First-principles data

With MS-PBEl, we obtain for TaSe₂H (space group R3m) a harmonic average of the effective mass of holes over crystal directions of 1.011 m₀. With DFT-HSE06, we obtain for PbSrLi₂P₂ (space group P3̄m1) a ρ_calc of 4.829 g/cm3, an average nearest-neighbour interatomic distance of 2.725 Å, a lattice constant a of 4.374 Å, a c-axis lattice parameter of 7.691 Å and an average P-site bond length (10 nearest neighbors) of 3.014 Å. Calculations on AlInPSb (space group R3m) with DFT-r2SCAN yield a ρ_calc of 4.456 g/cm3, an average nearest-neighbour interatomic distance of 2.539 Å, a lattice constant a of 4.254 Å, a c-axis lattice parameter of 42.01 Å and an average Al-site bond length (4 nearest neighbors) of 2.568 Å. With DFT-PBEsol, we obtain for Ga₂InYN₄ (space group P3m1) an incompressibility of 142 GPa.